Calculated properties

TiNb2Ge2 (P4/mbm) was studied in DFT (r2SCAN), where its unit-cell parameter a equals 6.782 Å and its lattice parameter c equals 3.566 Å. Within PBEsol+DMFT, Ta5TiC5Si (Cm) is found to have a max. long-lived d moment (PM state) of 0.054 Bohr magnetons and an instantaneous d-shell moment (maximum over sites) of 1.523 Bohr magnetons. Within HSE12s, Sr2AgBi (110) (Fm-3m) (5.6 Å film) is found to have an electron affinity of 2.79 eV. Ba_Ti in Ti3Sn (Pm-3m) (1 in 24) was studied in HSE12s, where its density of states within about 0.4 eV of the Fermi energy equals 0.904 states/eV per atom. Rh substituting for Si in Mg2SiO4 (Cmc21) (1 in 6) was studied in DFT (PBEsol), where its total magnetic moment per cell equals 1 Bohr magnetons and its maximum local spin moment equals 0.462 Bohr magnetons. L12 TaRh3 (111) (Pm-3m) (4.4 Å film) was studied in DFT (PBEsol), where its surface energy equals 2.63 J/m². Au8Sn (I4/mmm) was studied in DFT (r2SCAN) (remark: doubtful), where its density of states within about 0.2 eV of the Fermi energy equals 0.283 states/eV per atom. Within DFT (PBEsol), the (100) surface of ScRuNiSi2 (I-4m2) (9.6 Å film) is found to have a surface energy of 2.32 J/m².